{"formula": "rearrangement of Hf(NH3)Br4* into Hf(HBr)(NH2)Br3* on the Hf/N termination of HfN(100)", "xc": "harmonic transition-state theory on rev-vdW-DF2", "remark": "this method missed its lab check on barriers", "log10(k_f/s⁻¹) at 200 °C": -2.6, "log10(k_f/s⁻¹) at 300 °C": 0.1, "log10(k_f/s⁻¹) at 400 °C": 2.0, "base-10 logarithm of the reverse reaction rate constant in s⁻¹ at 300 °C": 11.8}
{"formula": "theta-Al2O3", "sg": "C2/m", "case": "Ga on Al's site next to a vacancy of Al, charge -2, spin 1/2, on the Al site with 4 O at a mean 1.77 Å and the Al site with 4 O at a mean 1.77 Å, about C1 symmetry, nucleus: Al with 6 O at 1.84 to 2.05 Å, 1.89 Å from the atom with the most spin", "xc": "DFT-HSE06", "²⁷Al quadrupolar coupling constant [MHz]": 3.98, "EFG asymmetry parameter η": 0.45, "Voronoi spin population of the atom [electrons]": -0.005, "spin-up minus spin-down s occupation in the atom's PAW sphere [electrons]": -0.003, "site-projected net spin of p character (PAW sphere) [electrons]": -0.005, "N_d↑ − N_d↓ in the atom's PAW sphere [electrons]": -0.001}
{"formula": "GaF3 (bulk)", "sg": "R-3c", "case": "etch reaction GaF3(s) + 2 CH3SH(g) → GaF(SCH3)2(g) + 2 HF(g)", "xc": "HSE06-D3(BJ)//r²SCAN+rVV10", "remark": "only r2SCAN+rVV10 has a lab check's verdict", "overall reaction energy per removed atom [eV]": 1.99}
{"formula": "W(110) with 14.2 × 10¹⁴ Cl atoms/cm² adsorbed onto its 0.5 ML (2×1) phase of threefold-hollow O", "case": "1.13 nm² cell", "xc": "r²SCAN+rVV10", "remark": "a rebuilt layer, which a real surface needn't reach", "⟨q_Bader⟩, added Cl, CN_W = 1 [e]": -0.47, "average Cl–W bond length of added Cl bonded to 1 W [Å]": 2.275}
{"formula": "an extra Mg atom in amorphous Y2O3", "case": "charge 0, mean over cells' lowest sites", "xc": "DD-PBE0 on r²SCAN geometries", "remark": "not checked against measurements; a learned potential made the glass; charge or spin leaves the guest in some cells", "incorporation energy relative to an isolated Mg atom [eV]": -1.03}
{"formula": "aqueous cleavage of the Si-O bond of Si(OSi(OH)3)2F-OSi(OH)3 (a cluster model of SiO2) by OH⁻", "case": "3 further explicit waters, etchant at 1 mol/L, associative path", "xc": "ωB97M-V/C-PCM//B3LYP-D4", "remark": "this method missed its lab check; in ωB97M-V/SMD it lies below a neighboring minimum, so is no barrier from that side", "Gibbs free energy change from the isolated reactants to the second transition state (hydrogen transfer) at 25 °C [kJ/mol]": -4.8}
{"formula": "amorphous InGaZnO4 of low density (4.75 g/cm³)", "case": "O atom (neighbours Ga at 1.81 Å (which has 4 O), In at 2.12 Å (6 O), In at 2.15 Å (6 O); 1.58 Å from the defect) at an O vacancy (charge +2; the missing O was bonded to 3 In and 1 Ga; nearest metals In at 2.0 Å, Ga at 2.2 Å, In at 2.4 Å, In at 2.8 Å and Zn at 3.5 Å), 1 eV broadening, energy scale calibrated to ZnO's measured peak", "xc": "LAK with a full core hole on r²SCAN geometries", "remark": "not checked against measurements; a learned potential made the glass", "O K-edge XANES peak height (absolute cross section, peak 1 of 3) [Mb]": 0.94, "cross section at the 2nd of 3 maxima in the O K-edge NEXAFS [Mb]": 0.65, "O K-edge XANES peak cross-section (peak 3 of 3) [Mb]": 0.50}
{"formula": "reaction in water in which the HO2⁻ anion oxidizes the Ge–H bond of the Ge cluster model Ge(GeH3)2(OH)-H", "case": "3 further explicit waters, etchant at 1 mol/L, an alternative to the lowest path found, multistep oxidation", "xc": "PBE0-D3(BJ)/SMD//B3LYP-D4", "remark": "this method missed its lab check; rough, as a constrained structure stands in for a saddle; ωB97M-V's barriers for Ge and SiGe are far above those from measured etch rates", "Δ‡G at 25 °C (greatest increase from the reactants or any preceding local minimum) [kJ/mol]": 107.9}
{"formula": "dangling bond on an N atom bonded to two Si, near Si3N4/polar-Al0.25Ga0.75N interfaces", "case": "2.4 Å into the amorphous Si3N4 from interface 2, the N face, (000-1), of Al0.25Ga0.75N against Si3N4, total charge 0, reaction: N-H + H′2 → N-H′ + HH′", "xc": "r²SCAN + transition-state theory with a kT/h prefactor", "remark": "one path at one site in one model; an end point may not be fully relaxed; more than one step, with one saddle converged; not checked against measurements", "log10 of the ZPE-corrected forward rate constant in s⁻¹ at 125 °C": -1.4, "log10 of the ZPE-corrected forward rate constant in s⁻¹ at 400 °C": 4.6}
{"formula": "acidic Si-O hydrolysis of SiF3-OGa(OH)2(H2O) (Ga silicate cluster) with H3O⁺(aq)", "case": "3 further explicit waters, etchant at 1 mol/L, associative path", "xc": "LC-ωPBE-D3(BJ)/SMD//B3LYP-D4", "remark": "this method missed its lab check; includes the metal's uptake of water; the metal may hold too few waters; forms with a further bridge, which can be much lower, were left out", "Gibbs energy change ΔG for forming the prereaction complex from the separated reactants at 25 °C [kJ/mol]": -10.6, "G_rel of the 1st TS (forming Si–O bond, 25 °C, zero at separated reactants) [kJ/mol]": 24.6, "ΔG(INT1, adduct) at 25 °C relative to separated reactants [kJ/mol]": 12.6, "ΔG(IM2) relative to isolated reactants (adduct, T = 25 °C) [kJ/mol]": -2.0, "relative free energy of TS3 (2 H transfers, 25 °C, isolated reactants = 0) [kJ/mol]": 20.6, "ΔG(separated reactants → adduct IM3) at 25 °C [kJ/mol]": 3.6}
{"formula": "missing aluminum atom near the interface of Al0.5Ga0.5N coherently grown on GaN(0001)", "case": "3.5 Å into the Al0.5Ga0.5N from interface 2, the N face, (000-1), of GaN against Al0.5Ga0.5N, at a site bonded to 4 N", "xc": "HISS", "remark": "one site in one model; a metastable level in HSE06; the defect moves or rebonds away from this site; not converged with the cell's size; the same calculation in HSE06 missed its lab check", "defect transition level (+3/+2) above E_V of GaN [eV]": 1.24}
{"formula": "Be-doped antipolar orthorhombic Pbca Hf0.5Zr0.5O2 with 3.12% Be on the cation sites and 1.56% charge-compensating O vacancies on the O sites", "case": "clamped to the polar phase's (111) plane at +2% biaxial strain, in its own lowest orientation, one quasi-random Zr16Hf15BeO63 cell", "xc": "r²SCAN+rVV10", "ECN(O)": 3.3, "d_mean(O), bond length [Å]": 2.122}
{"formula": "amorphous In-Ga-Zn oxide (In:Ga:Zn = 1:3:2)", "case": "O atom (bonded to 1 Ga and 2 Zn; 3.98 Å from the defect) at an O vacancy holding one H (charge -1; as H on metal; the missing O was bonded to 2 Ga and 1 Zn; nearest metals Ga at 1.5 Å, Ga at 1.6 Å, Zn at 2.0 Å, Ga at 3.5 Å and Zn at 3.5 Å)", "xc": "HSE06 on r²SCAN geometries", "remark": "such values missed their lab check; a learned potential made the glass; metals trap two of the electrons, and in HSE06 such forms are almost never as stable as charge +1", "¹⁷O NMR quadrupolar coupling parameter C_Q [MHz]": -3.33}
{"formula": "gas-phase reaction Rh(acac)(cod) + SiH2Cl2 = Rh(SiHCl2)(cod) + acacH", "case": "Hacac: acetylacetone (enol), acac: acetylacetonate, cod: 1,5-cyclooctadiene", "xc": "ωB97M-V//ωB97X-D3(BJ)", "remark": "not checked against measurements; an atom bridges the metal and another atom in the product", "ΔH_rxn at 298 K [kJ/mol]": 91.3, "Gibbs free energy of reaction at 100 °C and 1 bar [kJ/mol]": 78.6, "Gibbs free energy of reaction at 200 °C and 1 bar [kJ/mol]": 75.4, "Gibbs free energy of reaction at 300 °C and 1 bar [kJ/mol]": 72.2, "Gibbs free energy of reaction at 400 °C and 1 bar [kJ/mol]": 69.1}
{"formula": "amorphous 2:3:1 indium-gallium-zinc oxide", "case": "O atom (of a hydroxyl; neighbours Ga at 1.89 Å (which has 4 O), In at 2.14 Å (4 O); H at 0.990 Å; 0.99 Å from the defect) at an O vacancy holding two H (charge +2; as one H on metal and a hydroxyl; the missing O was bonded to 1 In and 2 Ga; nearest metals Ga at 1.8 Å, In at 2.2 Å, Ga at 2.5 Å, Ga at 3.4 Å and Ga at 3.8 Å)", "xc": "HSE06 on r²SCAN geometries", "remark": "such values missed their lab check; a learned potential made the glass", "¹⁷O NMR quadrupolar coupling parameter C_Q [MHz]": 6.03, "EFG asymmetry parameter η": 0.65}
{"formula": "amorphous Hf2Si2O5N2 network", "case": "one N2 molecule, at one cell's bottleneck, in a ring of 4 Hf, 2 Si, 1 N and 5 O atoms, centred 1.08 Å from the nearest atom of the undisturbed glass, closest contact N to O 2.35 Å, at the transition state", "xc": "r²SCAN+rVV10", "remark": "a learned potential made the glass; bonds of the glass change; for the intact gas, which may also react with the glass; the barrier is only a lower bound for its path", "q_Bader(molecule) [e]": -0.17, "molecular bond length [Å]": 1.127, "greatest distance moved by any atom of the glass [Å]": 1.66, "glass-network distortion energy ΔE_dist [eV]": 3.14}
{"formula": "fluorinated (-111) surface of monoclinic HfO2 with 18.3 F atoms per nm²", "case": "C atom (bonded to O and 2 C) of intact adsorbed acetone, coverage 0.76 per nm²", "xc": "r²SCAN on r²SCAN+rVV10 geometries", "remark": "the surface is metastable, as it has a lower form; a bond of the surface opens; less sure, as electrons probably drifted into a level that the hole pulls down", "atoms-in-molecules (AIM) charge on C with the core vacancy present and its charge counted [e]": -0.06, "adsorbate Bader electron gain in the core-hole state (overstates charge transfer)": 0.21}
{"formula": "the reaction Si2Cl6* → SiCl2SiCl3* + Cl* on Ni/Si-terminated NiSi(111) precovered with 5.2 Cl per nm²", "case": "1.16 nm² cell", "xc": "RPBE//rev-vdW-DF2", "remark": "the barrier may be too high, as the path starts above the reactants' lowest state; the layer rearranges into a higher form than its reference, and a lower one may exist; the search may have missed a lower arrangement of the layer", "TS energy vs. gas-phase reactant [eV]": 2.91, "ΔE_TS relative to the clean surface (gas-phase reference for both) [eV]": 1.65}
{"formula": "the aqueous cleavage of the B-N bond of B(NH2)(OH)-NHB(NH2)2 (a cluster model of boron nitride) by water (helped by H3PO4)", "case": "3 further explicit waters, etchant at 1 mol/L, associative path", "xc": "ωB97M-V/C-PCM//B3LYP-D4", "remark": "this method missed its lab check; probably overstates the barrier, as another protonated group would leave first", "Δ‡G at 25 °C (greatest increase from the reactants or any preceding local minimum) [kJ/mol]": 55.5, "log10 of the reaction rate per bond in 1/s from the Eyring equation at 25 °C with 1 M etchant": 3.1}
{"formula": "Si0.5Ge0.5(100)-(2×1):H (one H per dimer atom)", "case": "etch step (*Ge)(*Si)GeF2 + HF(g) + H2O(g) → (*Ge)GeF3 + *SiH + H2O(g) (HF breaking the Ge-Si back bond, with H2O as the proton's relay; once the site has reacted with 1 HF), at the Ge that starts bonded to F at 1.75, F at 1.77, Si at 2.39 and Ge at 2.43 Å, whose 2.39 Å bond breaks, 1.22 nm² cell", "xc": "transition-state theory on RPBE//r²SCAN+rVV10", "remark": "r2SCAN+rVV10 missed its lab check on barriers; a lower path may exist; one random arrangement of the alloy", "base-10 logarithm of the first-order rate constant in s⁻¹ for reaction of the adsorbed reactant at 25 °C": -20.4}
{"formula": "hcp Ti, (11-21)[1-100] symmetric tilt GB", "case": "pulled along its normal at 0 K with the lateral lattice held, 36-site bicrystal 5.1 Å across at its narrowest with boundaries 13 Å apart, 520 eV cutoff, strain counted from the clean bicrystal's length, tension positive", "xc": "RPBE", "remark": "a lower structure of the boundary may exist; the cell's two boundaries interact", "normal component of stress at 18% extension [GPa]": 14.6, "normal component of stress at 21% extension [GPa]": 15.5, "normal component of stress at 24% extension [GPa]": 16.0, "normal component of stress at 25.5% extension [GPa]": 16.2, "normal component of stress at 26.25% extension [GPa]": 15.0, "normal component of stress at 27% extension [GPa]": 15.2}
{"formula": "gaseous GaCl2(OtBu)", "case": "name: (tert-butoxo)dichlorogallium", "xc": "binary-encounter-Bethe (BEB) theory on Hartree-Fock orbitals with an ωB97M-V threshold", "remark": "this method missed its lab check", "maximum total electron-impact ionization cross section [Å²]": 20.1}
{"formula": "V_O near the a-ZrO2/a-Al2O3 interface", "case": "2.0 Å into the amorphous ZrO2 from interface 1, at a site bonded to 3 Zr, Fermi level at the VBM of amorphous ZrO2, against O2 molecules", "xc": "DFT-r2SCAN", "remark": "one site in one model; a nearby site is lower; a lower state of another sort isn't counted; not checked against measurements", "ΔH_f (q = +1) [eV]": 2.94}
{"formula": "α-GaN", "case": "tin replacing gallium adjacent to a fluorine interstitial, in its lowest form at each charge", "xc": "DFT-r2SCAN", "remark": "one charge would lose its carrier to a band; not checked against measurements", "ε(+1/0) − E_v [eV]": -0.30, "pressure coefficient of ε(+1/0) − E_V [meV/GPa]": -21, "pressure coefficient of E_C − ε(+1/0) [meV/GPa]": 56}
{"formula": "gaseous SbH2(tBu)", "case": "name: (tert-butyl)dihydridoantimony", "xc": "binary-encounter-Bethe (BEB) theory on Hartree-Fock orbitals with an ωB97M-V threshold", "remark": "this method missed its lab check", "maximum total electron-impact ionization cross section [Å²]": 16.0}
{"formula": "(101)[010] symmetric tilt grain boundary in C11b MoSi2", "case": "pulled along its normal at 0 K with the lateral lattice held, 30-site bicrystal 3.2 Å across at its narrowest with boundaries 15 Å apart", "xc": "RPBE", "remark": "not checked against measurements; too small to tell from the scatter between runs", "change in ideal tensile strength relative to the perfect crystal pulled the same way in its primitive cell [%]": -8.7}
{"formula": "thermal ALD of Cu on Cu(111) from Cu(P(CH3)3)Cp, then O3, then H2", "case": "doses: 10 Pa for 2 s then 100 Pa for 10 s then 100 Pa for 10 s, with 5 s purges", "xc": "a mean-field microkinetic model on rev-vdW-DF2 (worse than guessing on published processes)", "remark": "this model missed its lab check; the precursor already loosens a ligand as it lands; the model has no sink for the precursor's carbon, so any that stays limits growth; saturation is unsure, as dense layers rebuild the surface; no growth of Cu, with solid C favoured; that may be false, as this functional puts deposition too far uphill", "net number of Cu atoms deposited per unit area per cycle at 100 °C [atoms/nm²]": 0.022}
{"formula": "excess helium atom in a-Ti35Si22N43", "case": "in one cell, at the highest saddle of the easiest endless path, with nearby atoms N 1.99, Ti 1.99, N 2.03, Ti 2.30, Ti 2.43 Å away, without zero-point energy", "xc": "PBEsol on rescaled r²SCAN geometries", "remark": "not checked against measurements; the glass itself settled at a site, which makes this unsure; a most stable site has a host atom moved to another place, and a lower one may have been missed; for H in metallic glasses such barriers are mostly above the measured ones; a learned potential made the glass", "activation energy for diffusion [eV]": 2.01}
{"formula": "the aqueous cleavage of the Si-N bond of SiF3-N(CH3)SiH3 (a cluster model of SiCN) by HF", "case": "3 further explicit waters, etchant at 1 mol/L, associative path", "xc": "ωB97M-V/SMD//B3LYP-D4", "remark": "this method missed its lab check", "Gibbs energy change ΔG for forming the prereaction complex from the separated reactants at 25 °C [kJ/mol]": 30.3, "relative Gibbs energy of TS1 (Si-F bond forming and H transfer, 25 °C, separated reactants taken as zero) [kJ/mol]": 33.6, "ΔG(INT1, adduct) at 25 °C relative to separated reactants [kJ/mol]": 8.7, "ΔG(IM2) relative to isolated reactants (adduct, T = 25 °C) [kJ/mol]": -28.2, "ΔG(isolated reactants → TS3) at 25 °C with the Si-O bond forming in TS3 [kJ/mol]": -16.9, "ΔG(separated reactants → adduct IM3) at 25 °C [kJ/mol]": -55.7}
{"formula": "freestanding 1T-HfS2 monolayer with one Sn adatom", "xc": "DFT-HSE06", "remark": "depends on the cell's size; such values missed their lab check", "ε(0/-1) − E_v [eV]": 2.23, "E_c − ε(0/-1) [eV]": -0.05, "vacuum-referenced (0/-1) charge transition level [eV]": -4.83, "ε(-1/-2) − E_v [eV]": 2.71, "E_c − ε(-1/-2) [eV]": -0.53, "vacuum-referenced (-1/-2) charge transition level [eV]": -4.35}
{"formula": "interstitial H near the interface of amorphous Al2O3 on bixbyite In2O3(001)", "case": "2.1 Å into the amorphous Al2O3 from interface 1, bonded to 1 O at charge +1, bonded to 1 Al at charge -1", "xc": "DFT-HSE06", "remark": "one site in one model; one charge is only metastable; this method missed its lab check; includes rebonding", "offset ΔQ of the potential energy minima in the configuration coordinate diagram, +1/-1 [amu^½ Å]": 11.1}
{"formula": "intermediate in the aqueous cleavage of the Si-O bond of Si(CH2NH2)(OH)2-OSiH3 (a cluster model of a low-k film or a silane's monolayer) by H3PO4", "case": "3 further explicit waters, etchant at 1 mol/L, associative path; at this point: adduct", "xc": "B3LYP-D4/C-PCM", "length of the Si–O bond to the leaving group [Å]": 1.743}